{"compound": "β-silicon nitride", "system": "(Va(N) + Va(Si)) complex, on N bonded to 3 Si at 1.74 Å on average, magnetization 0 μB per cell at charge -1 and 1 μB per cell at charge -2, not the lowest-energy form at charge -2", "method": "r2SCAN", "remark": "one charge is never the lowest (negative U); this method missed its lab check", "(−1/−2) level relative to the valence band maximum [eV]": 1.76, "(−1/−2) level's depth below the conduction band minimum [eV]": 3.23}
{"compound": "α-AlF3", "space_group": "R-3c", "system": "interstitial Zn", "method": "G₀W₀@r²SCAN + r²SCAN relaxation energies", "remark": "a lower state may be missing; the host's gap may be too narrow; not converged with the cell's size; not checked against measurements", "(+1/0) level relative to the valence band maximum [eV]": 9.35}
{"compound": "vanadium on W's site beside O on Se's site in free-standing monolayer 2H-WSe2", "method": "r²SCAN+rVV10", "remark": "depends on the cell's size; the carrier is lower when delocalised; such values missed their lab check", "(+1/0) level relative to the valence band maximum [eV]": -0.32, "(+1/0) level's depth below the conduction band minimum [eV]": 2.02, "defect level ε(+1/0) with respect to the vacuum level [eV]": -5.66}
{"compound": "3C-silicon carbide", "space_group": "F-43m", "system": "(N(C) + Va(C)) complex, most stable configuration of each charge state", "method": "HSE06", "remark": "not checked against measurements", "(0/−1) level relative to the valence band maximum [eV]": 2.16, "d(E_T − E_V)/dp, 0/-1 level [meV/GPa]": 7, "linear pressure coefficient of E_CBM − ε(0/-1) [meV/GPa]": -9}
{"compound": "monolayer 2H-MoTe2:V (free-standing), V on the Mo site with an adjacent vacancy of Te", "method": "r²SCAN+rVV10", "remark": "such values missed their lab check", "(+1/0) level relative to the valence band maximum [eV]": -0.05, "(+1/0) level's depth below the conduction band minimum [eV]": 1.22, "defect level ε(+1/0) with respect to the vacuum level [eV]": -5.12, "(0/−1) level relative to the valence band maximum [eV]": 0.53, "(0/−1) level's depth below the conduction band minimum [eV]": 0.64, "defect level ε(0/-1) with respect to the vacuum level [eV]": -4.54}
{"compound": "indium gallium zinc oxide", "space_group": "R3m", "system": "Al(Zn)", "method": "r²SCAN with HSE06 band edges + a hydrogenic model with r²SCAN's band mass", "remark": "the host's gap may be too narrow; this method missed its lab check", "(+1/0) level relative to the valence band maximum [eV]": 3.00, "(+1/0) level's depth below the conduction band minimum [eV]": 0.03}
{"compound": "HZO", "space_group": "P21", "system": "Cr(Hf), ordered alloy", "method": "HSE06", "remark": "less sure for a partly filled d or f shell; the host's gap may be too narrow; this method missed its lab check", "(−1/−2) level relative to the valence band maximum [eV]": 4.23, "(−1/−2) level's depth below the conduction band minimum [eV]": 1.51}
{"compound": "zinc-blende indium phosphide", "space_group": "F-43m", "system": "Si(P), most stable configuration of each charge state", "method": "DD-r²SCAN", "(0/−1) level relative to the valence band maximum [eV]": 0.22, "d(E_T − E_V)/dp, 0/-1 level [meV/GPa]": -3, "linear pressure coefficient of E_CBM − ε(0/-1) [meV/GPa]": 90, "measured": "InP (F-43m): defect level above the valence band = 0.03 eV (for Si, acceptor)"}
{"compound": "h-boron nitride", "system": "Ca(B)", "method": "r²SCAN+rVV10 with HSE06 band edges", "remark": "the host's gap may be too narrow; this method missed its lab check", "(+1/0) level relative to the valence band maximum [eV]": 1.47, "(+1/0) level's depth below the conduction band minimum [eV]": 4.05, "(0/−1) level relative to the valence band maximum [eV]": 2.48, "(0/−1) level's depth below the conduction band minimum [eV]": 3.03}
{"compound": "molybdenum adatom on a free-standing trigonal-prismatic (2H) MoSe2 monolayer", "method": "HSE06", "remark": "the same atoms are lower as another defect; a charge is only barely stable; such values missed their lab check", "(0/−1) level relative to the valence band maximum [eV]": 1.90, "(0/−1) level's depth below the conduction band minimum [eV]": 0.08, "defect level ε(0/-1) with respect to the vacuum level [eV]": -3.82, "(−1/−2) level relative to the valence band maximum [eV]": 2.06, "(−1/−2) level's depth below the conduction band minimum [eV]": -0.08, "defect level ε(-1/-2) with respect to the vacuum level [eV]": -3.67}
{"compound": "diamond cubic Si", "space_group": "Fd-3m", "system": "Au on Si's site next to interstitial F, net spin 2 μB at charge 0 and 1 μB at charge -1", "method": "DD-r²SCAN", "remark": "it has rearranged away from the named sites; the spin is unsure", "(0/−1) level relative to the valence band maximum [eV]": 0.86, "(0/−1) level's depth below the conduction band minimum [eV]": 0.28}
{"compound": "substitutional defect C_S in an unsupported 2H-WS2 sheet one monolayer thick", "method": "r²SCAN+rVV10", "remark": "such values missed their lab check", "(0/−1) level relative to the valence band maximum [eV]": 1.24, "(0/−1) level's depth below the conduction band minimum [eV]": 0.73, "defect level ε(0/-1) with respect to the vacuum level [eV]": -4.71}
{"compound": "YAl3N4", "space_group": "Cm", "system": "Ni on Y's site, an ordered alloy", "method": "r²SCAN with HSE06 band edges", "remark": "less sure for a partly filled d or f shell; the host's gap may be too narrow; this method missed its lab check", "(+1/0) level relative to the valence band maximum [eV]": 0.96, "(+1/0) level's depth below the conduction band minimum [eV]": 2.75, "(0/−1) level relative to the valence band maximum [eV]": 2.25, "(0/−1) level's depth below the conduction band minimum [eV]": 1.46}
{"compound": "an adatom of Al on free-standing monolayer 1T-ZrS2", "method": "r²SCAN+rVV10", "remark": "such values missed their lab check", "(+2/+1) level relative to the valence band maximum [eV]": 0.87, "(+2/+1) level's depth below the conduction band minimum [eV]": 0.67, "defect level ε(+2/+1) with respect to the vacuum level [eV]": -5.93}
{"compound": "3R-molybdenum disulfide", "system": "N(i)", "method": "HSE06", "remark": "a lower state may be missing; this method missed its lab check", "(0/−1) level relative to the valence band maximum [eV]": 0.62, "(0/−1) level's depth below the conduction band minimum [eV]": 0.72}
{"compound": "zinc-blende aluminum arsenide", "space_group": "F-43m", "system": "Au(Al)", "method": "r²SCAN with HSE06 band edges", "remark": "spin-orbit coupling matters here, and is left out; less sure for a partly filled d or f shell", "(0/−1) level relative to the valence band maximum [eV]": 0.91, "(0/−1) level's depth below the conduction band minimum [eV]": 1.17, "(−1/−2) level relative to the valence band maximum [eV]": 1.47, "(−1/−2) level's depth below the conduction band minimum [eV]": 0.62}
{"compound": "wurtzite GaN", "space_group": "P63mc", "system": "Ga on N's site, in its lowest form at each charge", "method": "r2SCAN", "remark": "not checked against measurements", "(+1/0) level relative to the valence band maximum [eV]": 1.58, "d(E_T − E_V)/dp, +1/0 level [meV/GPa]": 2, "linear pressure coefficient of E_CBM − ε(+1/0) [meV/GPa]": 33}
{"compound": "amorphous indium gallium zinc oxide (In:Ga:Zn = 2:1:2 in atomic ratio) with interstitial oxygen", "system": "peroxide configuration when the defect charge is 0, one O coordinated by two Zn (1.99, 1.99 Å), the other by Zn (1.96 Å) and In (2.24 Å)", "method": "r2SCAN", "remark": "a learned potential made the glass; not checked against measurements, and a related check on crystals missed; one site in one model", "(0/−2) level relative to the valence band maximum [eV]": 0.78}
{"compound": "rutile germanium dioxide", "system": "Ta(Ge)", "method": "r²SCAN with HSE06 band edges + a polaron self-interaction correction", "remark": "spin-orbit coupling matters here, and is left out; less sure for a partly filled d or f shell; the host's gap may be too narrow; this method missed its lab check", "(+1/0) level relative to the valence band maximum [eV]": 3.23, "(+1/0) level's depth below the conduction band minimum [eV]": 0.53}
{"compound": "alpha-alumina", "space_group": "R-3c", "system": "(Mg(Al) + H(i)) complex, most stable configuration of each charge state", "method": "DD-r²SCAN", "remark": "not checked against measurements", "(+2/0) level relative to the valence band maximum [eV]": 1.44, "d(E_T − E_V)/dp, +2/0 level [meV/GPa]": -12, "linear pressure coefficient of E_CBM − ε(+2/0) [meV/GPa]": 62}
{"compound": "zinc-blende gallium arsenide", "system": "Si(i)", "method": "G₀W₀@r²SCAN + r²SCAN relaxation energies", "remark": "a lower state may be missing; the guest may have taken a host atom's site; spin-orbit coupling matters here, and is left out; not converged with the cell's size; not checked against measurements", "(+2/0) level relative to the valence band maximum [eV]": 0.95}
{"compound": "HfO2", "space_group": "Pca21", "system": "interstitial As", "method": "r²SCAN with HSE06 band edges", "remark": "a lower state may be missing; not converged with the cell's size; the host's gap may be too narrow", "(+3/+1) level relative to the valence band maximum [eV]": 3.10, "(+3/+1) level's depth below the conduction band minimum [eV]": 2.99}
{"compound": "Cl_Se in free-standing puckered monolayer SnSe", "method": "HSE06", "remark": "a shallow level, mostly set by the cell's size; depends on the cell's size; one charge is never the lowest in HSE06 (negative U); such values missed their lab check", "(+1/0) level relative to the valence band maximum [eV]": 1.32, "(+1/0) level's depth below the conduction band minimum [eV]": 0.28, "defect level ε(+1/0) with respect to the vacuum level [eV]": -3.45}
{"compound": "ZrO2", "space_group": "Pca21", "system": "C on Zr's site", "method": "HSE06", "remark": "the carriers may be the host's own; a charge may not be stable; the host's gap may be too narrow", "(+4/+2) level relative to the valence band maximum [eV]": 0.82, "(+4/+2) level's depth below the conduction band minimum [eV]": 4.71, "(+2/0) level relative to the valence band maximum [eV]": 1.00, "(+2/0) level's depth below the conduction band minimum [eV]": 4.53}
{"compound": "wurtzite AlN", "space_group": "P63mc", "system": "Ga on Al's site next to a vacancy of N, in its lowest form at each charge", "method": "HSE06", "remark": "not checked against measurements", "(+1/0) level relative to the valence band maximum [eV]": 4.08, "d(E_T − E_V)/dp, +1/0 level [meV/GPa]": 1, "linear pressure coefficient of E_CBM − ε(+1/0) [meV/GPa]": 43}
{"compound": "zinc telluride", "space_group": "F-43m", "system": "P(i)", "method": "DD-RSH-CAM", "remark": "a lower state may be missing; spin-orbit coupling matters here, and is left out; this method missed its lab check", "(+1/−1) level relative to the valence band maximum [eV]": 1.16, "(+1/−1) level's depth below the conduction band minimum [eV]": 1.64}
{"compound": "N on O's site in amorphous In-Ga oxide (In:Ga = 1:5)", "system": "at an O site originally bonded to Ga at 1.80 Å, Ga at 1.85 Å, Ga at 1.95 Å", "method": "r2SCAN", "remark": "a learned potential made the glass; not checked against measurements, and a related check on crystals missed; one site in one model", "(+1/−1) level relative to the valence band maximum [eV]": 0.88}
{"compound": "Se interstitial within a freestanding 1T-PtSe2 monolayer", "method": "dielectric-dependent range-separated hybrid r²SCAN", "remark": "the same atoms are lower as another defect; such values missed their lab check", "(0/−1) level relative to the valence band maximum [eV]": 1.79, "(0/−1) level's depth below the conduction band minimum [eV]": 0.69, "defect level ε(0/-1) with respect to the vacuum level [eV]": -4.66}
{"compound": "diamond-cubic germanium", "system": "Zn(i)", "method": "G₀W₀@r²SCAN + r²SCAN relaxation energies", "remark": "an unsure finite-size correction; a charge may not be stable; a lower state may be missing; spin-orbit coupling matters here, and is left out; not converged with the cell's size; not checked against measurements", "(+2/+1) level relative to the valence band maximum [eV]": 0.10}
{"compound": "alpha-quartz silica", "space_group": "P3221", "system": "Al(Si), N↑ − N↓ equivalent to 2 μB at q = +1 and 1 μB at q = 0", "method": "HSE06", "(+1/0) level relative to the valence band maximum [eV]": 0.20, "(+1/0) level's depth below the conduction band minimum [eV]": 7.62}
{"compound": "tetragonal perovskite barium titanate", "system": "Sb(Ba)", "method": "DD-RSH-CAM", "remark": "the perfect host is probably unstable at 0 K", "(+3/+1) level relative to the valence band maximum [eV]": 1.12, "(+3/+1) level's depth below the conduction band minimum [eV]": 3.23}
{"compound": "one Al atom dissolved in the fluorosilicate dielectric (SiOF) with 7% F", "system": "lowest-energy site per supercell, averaged over supercells", "method": "r2SCAN", "remark": "not checked against measurements; the glass is a bond-switching model", "(+3/+1) level relative to the valence band maximum [eV]": 1.77, "(+1/0) level relative to the valence band maximum [eV]": 4.00}